{"formula": "tetragonal LaPt2Ge2", "case": "(101)-oriented surface", "xc": "r²SCAN+rVV10", "surface formation energy [J m⁻²]": 1.4}
{"formula": "Mg8Hg3OsS12", "sg": "P1", "case": "(3-12) surface", "xc": "r²SCAN", "remark": "may be polar", "surface formation energy [J m⁻²]": 0.5}
{"formula": "C14 Laves phase ZrRu2", "case": "(10-11)-oriented surface", "xc": "r²SCAN", "surface formation energy [J m⁻²]": 2.5}
{"formula": "MgHg2Cd2Te5", "sg": "No. 119", "case": "(101)-oriented surface", "xc": "r²SCAN+rVV10", "surface formation energy [J m⁻²]": 0.4}
{"formula": "TaFeAs", "sg": "No. 62", "case": "(111)-oriented surface", "xc": "r²SCAN", "surface formation energy [J m⁻²]": 1.3}
{"formula": "Cu2B2SeS3", "sg": "C2", "case": "(30-1) surface", "xc": "r²SCAN", "surface formation energy [J m⁻²]": 0.4}
{"formula": "Sc4C3", "sg": "No. 220", "case": "(321)-oriented surface", "xc": "r²SCAN", "remark": "may be polar", "surface formation energy [J m⁻²]": 2.0}
{"formula": "MgCd2Se3", "sg": "No. 36", "case": "(110)-oriented surface", "xc": "r²SCAN", "surface formation energy [J m⁻²]": 0.4}
{"formula": "NiCdBi", "sg": "No. 216", "case": "(100)-oriented surface, spin-restricted", "xc": "RPBE", "surface formation energy [J m⁻²]": 0.6}
{"formula": "Gd2Ni2Zn", "sg": "No. 71", "case": "(112)-oriented surface", "xc": "r²SCAN", "surface formation energy [J m⁻²]": 1.2}
{"formula": "pre-perovskite PbTiO3", "case": "(100)-oriented surface", "xc": "r²SCAN", "surface formation energy [J m⁻²]": 0.5}
{"formula": "Ti4Nb3Mo2", "sg": "No. 2", "case": "(010)-oriented surface", "xc": "r²SCAN", "surface formation energy [J m⁻²]": 2.2}
{"formula": "ZnBeSe2", "sg": "I-42d", "case": "(102) surface", "xc": "r²SCAN+rVV10", "surface formation energy [J m⁻²]": 0.6}
{"formula": "Ta3Fe3AlSi5", "sg": "No. 71", "case": "(010)-oriented surface", "xc": "r²SCAN", "surface formation energy [J m⁻²]": 2.3}
{"formula": "BaYF5", "sg": "No. 15", "case": "(041)-oriented surface", "xc": "r²SCAN", "surface formation energy [J m⁻²]": 0.5}
{"formula": "ZrTi2O", "sg": "No. 65", "case": "(010)-oriented surface", "xc": "r²SCAN+rVV10", "surface formation energy [J m⁻²]": 2.6}